Calculated properties

Al7BN8 in #8, Fe dopant on a B site (FeB), an ordered alloy; r²SCAN; dNN(Fe–N) at q = +2 1.84 angstrom; Δr(Fe) from the lattice site, q = +2 0.11 angstrom; dNN(Fe–N) at q = +1 1.88 angstrom; Δr(Fe) from the lattice site, q = +1 0.10 angstrom; dNN(Fe–N) at q = -1 2.05 angstrom; Δr(Fe) from the lattice site, q = -1 0.10 angstrom